Calculated properties

According to DFT (r2SCAN), a Zn atom (bonded to 4 O; 3.93 Å from the defect) at an O vacancy holding two H (charge +2; as one H on metal and a hydroxyl; the missing O was bonded to 2 Ga and 1 Zn; nearest metals Ga at 1.7 Å, Ga at 1.9 Å, In at 4.0 Å, Ga at 4.0 Å and Zn at 4.2 Å) in amorphous InGaZnO4 of low density (5.24 g/cm³) (remark: such values missed their lab check; a learned potential made the glass) has a quadrupole coupling C_Q of ⁶⁷Zn of 27.0 MHz and a field-gradient asymmetry η of 0.73.